BaF6V (space group R-3), (11-20) face, 3.7 Å slab by DFT (PBEsol) → net magnetization 0.12 Bohr magnetons per atom
Al4Mn5Ta (space group P4/mmm), (110) face, 8.4 Å slab by DFT (PBEsol) → E_vac − EF 4.73 eV
Cd5S3Se2 (space group Cm), P substituting for S (site 1 of 2), 1 in 9 by MS-B86bl (remark: doubtful) → total magnetization of the cell 0.455 μ_B, largest local spin magnetic moment μ_spin 0.086 μ_B
Ca2InRh4Sb3 (space group C222), Bi dopant on a Sb site (Bi_Sb) (4-fold site), 1/9 substitution by DFT (PBEsol) → electronic DOS in a window of about ±0.4 eV centered on the Fermi energy 0.583 states/eV per atom
Al2Fe (space group Fd-3m) by HISS → electronic DOS in a window of about ±0.4 eV centered on the Fermi energy 0.268 states/eV per atom
GaPSe4 (space group P-42c), Sn dopant on a Ga site (Sn_Ga), 1/4 substitution by TM → total magnetization of the cell 0.998 μ_B, largest local spin magnetic moment μ_spin 0.160 μ_B
CaIn4Ti2 (space group I4/mmm) by HSE03 → electronic DOS in a window of about ±0.4 eV centered on the Fermi energy 0.657 states/eV per atom, highest zone-center phonon frequency of the computed cell 203.4 cm^-1
Ti3V (space group Cmcm), (110) face, 10.8 Å slab by SCAN+rVV10 → calculated bandgap energy 0.00 eV